Relaxed structures from a DFT study of these cases:
- a 2-atom Au cluster on monolayer 1T-PtSe2
- a single Au adatom on monolayer 1T-PtSe2
- a 3-atom Au cluster on monolayer 1T-PtSe2
- a 4-atom Au cluster on monolayer 1T-PtSe2
- a 5-atom Au cluster on monolayer 1T-PtSe2
- a 6-atom Au cluster on monolayer 1T-PtSe2

They can include metastable forms and reference structures, such as a clean host or a free molecule. Learned potentials proposed many of the starting structures, and made any amorphous part.

A slab (Au6Pt16Se32), relaxed in r2SCAN+rVV10:
54
Lattice="14.7368 0 0 7.3684 12.7624 0 0 0 21.2" pbc="T T F"
Se 3.715 2.123 1.981
Se 7.373 2.125 1.96
Se 11.035 2.116 1.996
Se 14.728 2.128 2.005
Se 5.548 5.305 1.983
Se 9.191 5.305 1.994
Se 12.904 5.322 2.028
Se 16.553 5.329 2.013
Se 7.366 8.507 2.004
Se 11.048 8.502 2.003
Se 14.735 8.483 2.014
Se 18.424 8.512 1.992
Se 9.213 11.702 2
Se 12.906 11.727 1.984
Se 16.581 11.722 1.988
Se 20.26 11.699 2.007
Pt 0 -0.001 3.329
Pt 3.691 0.005 3.321
Pt 7.375 0.024 3.316
Pt 11.051 -0.001 3.335
Pt 1.842 3.182 3.313
Pt 5.552 3.183 3.312
Pt 9.193 3.18 3.323
Pt 12.893 3.181 3.336
Pt 3.686 6.386 3.307
Pt 7.366 6.379 3.331
Pt 11.04 6.383 3.333
Pt 5.525 9.571 3.33
Pt 9.209 9.573 3.328
Pt 12.887 9.578 3.316
Pt 16.584 9.571 3.312
Pt 14.736 6.381 3.374
Se 1.848 1.065 4.648
Se 5.532 1.067 4.648
Se 3.688 4.259 4.646
Se 12.859 7.476 4.65
Se 16.611 7.46 4.648
Se 11.054 10.641 4.649
Se 9.209 1.066 4.658
Se 12.894 1.057 4.665
Se 14.749 4.21 4.657
Se 7.37 4.252 4.655
Se 11.048 4.253 4.667
Se 5.518 7.438 4.652
Se 9.202 7.448 4.662
Se 7.369 10.636 4.651
Se 14.742 10.635 4.651
Se 18.413 10.63 4.656
Au 12.315 4.892 6.815
Au 17.508 5.135 6.869
Au 15.086 9.38 6.862
Au 13.559 7.226 7.206
Au 14.911 4.867 7.36
Au 16.179 7.197 7.901

A slab (Au6Pt16Se32), relaxed in r2SCAN+rVV10:
54
Lattice="14.7368 0 0 7.3684 12.7624 0 0 0 21.2" pbc="T T F"
Se 16.604 11.681 1.949
Se 3.692 2.116 1.996
Se 7.409 2.104 1.989
Se 11.065 2.128 1.98
Se 14.699 2.112 1.997
Se 5.551 5.316 1.999
Se 9.203 5.325 2.04
Se 12.878 5.316 2.014
Se 16.575 5.319 1.961
Se 7.364 8.506 2.038
Se 11.04 8.509 2.028
Se 14.726 8.524 1.985
Se 18.429 8.535 1.973
Se 9.194 11.693 2.025
Se 12.892 11.702 2.014
Se 20.265 11.708 1.964
Pt 5.539 3.183 3.309
Pt 9.235 3.175 3.334
Pt 12.879 3.186 3.344
Pt 16.577 3.195 3.292
Pt 14.738 6.397 3.305
Pt 18.415 6.381 3.284
Pt 12.893 9.575 3.336
Pt 16.581 9.573 3.305
Pt 20.251 9.599 3.323
Pt 14.769 12.74 3.306
Pt 11.051 12.756 3.349
Pt 18.423 12.76 3.293
Pt 22.078 12.755 3.336
Pt 7.369 6.381 3.378
Pt 11.05 6.384 3.358
Pt 9.203 9.573 3.362
Se 9.234 1.041 4.64
Se 3.681 4.256 4.579
Se 14.765 4.296 4.646
Se 16.585 7.439 4.635
Se 14.751 10.628 4.648
Se 18.408 10.652 4.634
Se 5.556 1.048 4.651
Se 1.821 1.08 4.659
Se 12.87 1.054 4.656
Se 7.38 4.229 4.663
Se 11.053 4.252 4.681
Se 9.21 7.448 4.696
Se 12.909 7.448 4.659
Se 5.472 7.465 4.664
Se 7.35 10.641 4.676
Se 11.055 10.638 4.677
Au 16.115 4.608 6.798
Au 2.379 2.087 6.92
Au 4.715 6.458 6.862
Au 5.051 1.897 7.017
Au 6.295 4.272 6.951
Au 3.763 4.204 7.844

A slab (Au6Pt16Se32), relaxed in r2SCAN+rVV10:
54
Lattice="14.7368 0 0 7.3684 12.7624 0 0 0 21.2" pbc="T T F"
Se 3.674 2.133 1.935
Se 7.394 2.137 1.968
Se 11.046 2.138 2.035
Se 14.717 2.127 2.01
Se 12.876 5.325 2.038
Se 16.567 5.334 1.999
Se 5.524 5.357 1.987
Se 7.369 8.508 1.98
Se 11.037 8.509 2.047
Se 14.729 8.507 2.026
Se 18.438 8.496 1.967
Se 9.17 11.681 1.994
Se 12.898 11.673 1.964
Se 16.655 11.656 1.963
Se 20.287 11.695 1.977
Se 9.201 5.325 2.052
Pt 3.687 0.007 3.262
Pt 14.732 0.002 3.341
Pt 5.52 3.185 3.262
Pt 16.576 3.195 3.299
Pt 7.351 6.405 3.346
Pt 14.732 6.384 3.349
Pt 18.417 6.385 3.326
Pt 16.616 9.547 3.319
Pt 5.531 9.569 3.303
Pt 9.179 9.571 3.346
Pt 14.759 12.75 3.253
Pt 18.459 12.745 3.324
Pt 9.205 3.192 3.37
Pt 12.89 3.194 3.358
Pt 11.041 6.387 3.378
Pt 12.892 9.572 3.36
Se 5.543 1.052 4.535
Se 9.212 1.036 4.63
Se 3.686 4.209 4.643
Se 14.763 10.643 4.624
Se 18.448 10.619 4.643
Se 1.9 1.098 4.657
Se 12.902 1.063 4.679
Se 14.75 4.25 4.661
Se 7.298 4.252 4.68
Se 11.046 4.253 4.699
Se 16.585 7.437 4.668
Se 5.509 7.464 4.654
Se 9.189 7.455 4.694
Se 12.896 7.452 4.693
Se 7.343 10.636 4.661
Se 11.022 10.689 4.67
Au 3.752 1.974 6.646
Au 6.348 3.187 6.837
Au 8.149 1.122 6.901
Au 14.178 11.498 6.908
Au 11.483 11.936 6.865
Au 5.758 0.899 8.098

A slab (Au6Pt16Se32), relaxed in PBEsol:
54
Lattice="14.8016 0 0 7.4008 12.8186 0 0 0 21.2933" pbc="T T F"
Se 3.711 2.131 2.04
Se 11.094 2.125 2.034
Se 14.797 2.153 1.984
Se 5.532 5.322 2.048
Se 9.265 5.33 2.037
Se 12.948 5.343 1.994
Se 16.636 5.337 1.985
Se 11.118 8.539 2.036
Se 14.809 8.558 2.034
Se 9.258 11.776 2.047
Se 7.395 2.133 2.086
Se 7.396 8.548 2.051
Se 18.492 8.54 2.057
Se 16.654 11.749 2.091
Se 12.952 11.757 2.086
Se 20.351 11.762 2.056
Pt 14.804 0.035 3.322
Pt 12.952 3.21 3.298
Pt 16.645 3.209 3.296
Pt 7.406 6.402 3.324
Pt 11.113 6.403 3.325
Pt 14.797 6.406 3.299
Pt 18.473 6.39 3.324
Pt 9.26 9.613 3.324
Pt 3.698 0.02 3.372
Pt 7.402 -0.001 3.389
Pt 11.109 0.018 3.368
Pt 5.532 3.197 3.373
Pt 9.272 3.199 3.352
Pt 12.967 9.599 3.351
Pt 16.64 9.598 3.368
Pt 20.348 9.616 3.351
Se 1.837 1.105 4.63
Se 12.965 1.103 4.63
Se 3.662 4.266 4.63
Se 7.421 4.282 4.648
Se 11.125 4.272 4.627
Se 14.798 4.275 4.586
Se 5.529 7.442 4.629
Se 16.629 7.448 4.631
Se 9.27 7.466 4.63
Se 12.964 7.458 4.627
Se 7.42 10.719 4.627
Se 11.104 10.66 4.647
Se 5.546 1.071 4.681
Se 9.261 1.077 4.67
Se 14.799 10.669 4.67
Se 18.504 10.681 4.668
Au 7.7 5.528 6.82
Au 10.161 9.787 6.815
Au 19.711 9.97 6.761
Au 6.178 7.676 7.185
Au 7.536 10.029 7.165
Au 8.813 7.728 7.761

A slab (Au6Pt16Se32), relaxed in rev-vdW-DF2:
54
Lattice="14.8747 0 0 7.4374 12.8819 0 0 0 21.3984" pbc="T T F"
Se 3.72 2.145 2.023
Se 11.156 2.14 2.025
Se 14.869 2.17 1.988
Se 5.557 5.348 2.022
Se 9.314 5.354 2.015
Se 13.018 5.367 1.998
Se 16.711 5.362 1.987
Se 7.432 8.591 2.029
Se 11.176 8.581 2.018
Se 14.88 8.594 2.027
Se 18.581 8.583 2.039
Se 9.303 11.835 2.025
Se 20.452 11.822 2.039
Se 7.435 2.141 2.063
Se 13.018 11.812 2.065
Se 16.737 11.806 2.072
Pt 14.878 0.032 3.339
Pt 13.016 3.226 3.336
Pt 16.727 3.225 3.331
Pt 7.442 6.433 3.33
Pt 11.166 6.435 3.341
Pt 14.871 6.438 3.337
Pt 18.568 6.423 3.337
Pt 9.306 9.661 3.334
Pt 3.716 0.019 3.378
Pt 7.439 -0.001 3.399
Pt 11.164 0.016 3.382
Pt 5.56 3.212 3.376
Pt 9.315 3.215 3.365
Pt 13.028 9.649 3.369
Pt 16.723 9.647 3.383
Pt 20.45 9.663 3.362
Se 1.85 1.1 4.682
Se 5.572 1.077 4.719
Se 9.305 1.082 4.714
Se 13.029 1.097 4.686
Se 3.693 4.29 4.681
Se 7.452 4.302 4.686
Se 11.17 4.298 4.683
Se 14.873 4.296 4.657
Se 5.56 7.476 4.664
Se 9.31 7.505 4.66
Se 13.019 7.499 4.685
Se 16.721 7.491 4.687
Se 11.155 10.717 4.691
Se 14.872 10.724 4.716
Se 18.596 10.733 4.714
Se 7.46 10.769 4.664
Au 7.751 5.523 6.934
Au 10.247 9.837 6.942
Au 19.801 10.017 6.879
Au 6.21 7.696 7.303
Au 7.587 10.075 7.277
Au 8.887 7.743 7.895

A slab (Au6Pt16Se32), relaxed in PBEsol:
54
Lattice="14.8016 0 0 7.4008 12.8186 0 0 0 21.2933" pbc="T T F"
Se 3.711 2.125 2.038
Se 7.444 2.111 2.041
Se 11.116 2.143 2.032
Se 14.757 2.118 2.044
Se 5.577 5.337 2.041
Se 16.65 5.341 1.993
Se 14.793 8.565 2.019
Se 18.511 8.578 2.015
Se 16.674 11.733 1.995
Se 20.358 11.758 2.013
Se 9.241 5.344 2.088
Se 12.932 5.332 2.055
Se 7.393 8.543 2.085
Se 11.086 8.547 2.066
Se 9.232 11.748 2.072
Se 12.951 11.759 2.058
Pt 5.563 3.197 3.323
Pt 16.651 3.209 3.297
Pt 14.803 6.426 3.305
Pt 18.496 6.409 3.289
Pt 12.95 9.617 3.342
Pt 16.653 9.614 3.319
Pt 20.34 9.642 3.344
Pt 14.835 12.796 3.328
Pt 18.505 12.816 3.308
Pt 9.276 3.188 3.359
Pt 12.936 3.201 3.37
Pt 7.4 6.41 3.396
Pt 11.098 6.412 3.369
Pt 9.244 9.616 3.375
Pt 11.1 12.813 3.363
Pt 22.174 12.812 3.36
Se 9.278 1.042 4.63
Se 1.835 1.091 4.645
Se 5.576 1.057 4.642
Se 12.923 1.057 4.648
Se 3.692 4.278 4.572
Se 14.841 4.323 4.624
Se 5.492 7.492 4.649
Se 12.968 7.482 4.632
Se 16.657 7.462 4.612
Se 14.813 10.669 4.632
Se 18.486 10.699 4.621
Se 7.406 4.248 4.654
Se 11.102 4.276 4.672
Se 9.254 7.483 4.678
Se 7.385 10.686 4.666
Se 11.105 10.682 4.655
Au 16.203 4.618 6.738
Au 4.748 6.472 6.817
Au 2.403 2.115 6.871
Au 6.303 4.283 6.907
Au 5.062 1.922 6.976
Au 3.779 4.229 7.781

A slab (Au6Pt16Se32), relaxed in rev-vdW-DF2:
54
Lattice="14.8747 0 0 7.4374 12.8819 0 0 0 21.3984" pbc="T T F"
Se 3.727 2.135 2.022
Se 7.478 2.123 2.023
Se 11.168 2.148 2.011
Se 14.835 2.131 2.028
Se 5.602 5.367 2.025
Se 12.997 5.362 2.043
Se 16.731 5.37 1.984
Se 14.864 8.605 2.01
Se 18.602 8.617 2.003
Se 13.014 11.812 2.043
Se 16.758 11.79 1.978
Se 20.456 11.818 1.994
Se 9.291 5.372 2.07
Se 7.432 8.587 2.07
Se 11.141 8.589 2.057
Se 9.278 11.803 2.056
Pt 5.588 3.215 3.338
Pt 16.735 3.226 3.319
Pt 18.587 6.44 3.312
Pt 14.876 6.457 3.33
Pt 16.735 9.662 3.336
Pt 14.908 12.859 3.341
Pt 18.596 12.878 3.324
Pt 9.322 3.203 3.369
Pt 12.998 3.215 3.38
Pt 7.439 6.441 3.408
Pt 11.153 6.443 3.39
Pt 9.289 9.663 3.395
Pt 13.014 9.665 3.365
Pt 20.441 9.69 3.357
Pt 11.155 12.875 3.378
Pt 22.284 12.875 3.372
Se 3.712 4.299 4.618
Se 9.322 1.048 4.675
Se 1.843 1.094 4.69
Se 5.605 1.063 4.682
Se 12.988 1.063 4.692
Se 7.444 4.268 4.693
Se 11.157 4.293 4.718
Se 14.909 4.338 4.674
Se 5.524 7.53 4.695
Se 9.297 7.518 4.729
Se 13.031 7.518 4.688
Se 16.739 7.506 4.664
Se 7.42 10.74 4.713
Se 11.16 10.738 4.709
Se 14.888 10.725 4.682
Se 18.579 10.751 4.668
Au 16.263 4.646 6.855
Au 4.781 6.526 6.93
Au 2.406 2.106 6.978
Au 6.358 4.305 7.01
Au 5.102 1.91 7.08
Au 3.801 4.25 7.908
